According to r2SCANh, monoclinic Zn₂ZrTi₂SnO₁₀ in Cm, no. 8 (remark: doubtful: it includes the strain energy of another functional's geometry) has an energy relative to the composition-weighted average of Zn₂ZrTi₃O₁₀ and Zn₂ZrSn₃O₁₀ in their Cm forms of 19.52 meV per atom.
At the r2SCAN level, monoclinic Zn₂ZrTiSn₂O₁₀ in Cm, no. 8 shows an energy relative to the composition-weighted average of Zn₂ZrTi₃O₁₀ and Zn₂ZrSn₃O₁₀ in their Cm forms of 17.31 meV per atom.